DFT results

Compound & Symmetry & System & Theory & Remark & Result \\
\hline
Fe$_{8}$NiY$_{3}$ & R$\bar{3}$m & - & r²SCAN & - & density of states within about 0.4 eV of the Fermi level 0.670 states/eV per atom; spin polarisation near the Fermi level -47.68 %; largest spin moment on one atom 2.707 μB \\
MoSiTa & P$\bar{6}$2m & - & HSE & - & density of states within about 0.4 eV of the Fermi level 0.276 states/eV per atom \\
delta-Al$_{3}$Ni$_{2}$ & - & Bi$_{\mathrm{Ni}}$ defect, site fraction 1/12 & mBEEF & - & density of states within about 0.4 eV of the Fermi level 0.230 states/eV per atom \\
Se$_{2}$Ta & P$\bar{6}$m2 & Pt$_{\mathrm{Ta}}$ defect (site 3 of 3), 25% Pt doping & r²SCAN+D3(BJ) & - & density of states within about 0.4 eV of the Fermi level 0.605 states/eV per atom \\
Bi$_{2}$O$_{2}$Te & I4/mmm & P$_{\mathrm{Te}}$ defect, site fraction 1/5 & GGA-PBEsol & - & density of states within about 0.4 eV of the Fermi level 0.190 states/eV per atom \\
Ca$_{2}$Rh$_{4}$SbSn$_{3}$ & C222 & Ga$_{\mathrm{Sn}}$ defect (4-fold site), site fraction 1/9 & GGA-PBEsol & - & density of states within about 0.4 eV of the Fermi level 0.503 states/eV per atom \\
IrRh8 & I4/mmm & neutral O interstitial, 27-atom cell & r²SCAN & - & density of states within about 0.4 eV of the Fermi level 1.212 states/eV per atom \\
In$_{2}$PdY$_{6}$ & P$\bar{6}$2m & - & MS-B86bl & - & density of states within about 0.4 eV of the Fermi level 1.351 states/eV per atom \\
AmCl3 & P63/m & neutral Am vacancy, 24-atom cell & GGA-PBEsol & doubtful & density of states within about 0.4 eV of the Fermi level 1.342 states/eV per atom; spin polarisation near the Fermi level 97.74 % \\
IrNi$_{4}$Ta & F$\bar{4}$3m & - & HSE & - & density of states within about 0.4 eV of the Fermi level 0.632 states/eV per atom; shear modulus (Hill average) 123.3 GPa; Young's modulus (Hill average) 321.8 GPa; elastic constant C11 441.1 GPa; elastic constant C12 192.1 GPa; elastic constant C44 122.5 GPa \\
CuF$_{6}$Na$_{2}$Zn & Amm2 & - & GGA-PBEsol & - & density of states within about 0.4 eV of the Fermi level 0.229 states/eV per atom; spin polarisation near the Fermi level -91.54 %; largest spin moment on one atom 0.724 μB \\
La$_{2}$Ni$_{3}$RuSi$_{4}$ & P$\bar{4}$m2 & Cu$_{\mathrm{Ni}}$ defect (4-fold site), 8.33% Cu doping & HISS & - & density of states within about 0.4 eV of the Fermi level 0.323 states/eV per atom \\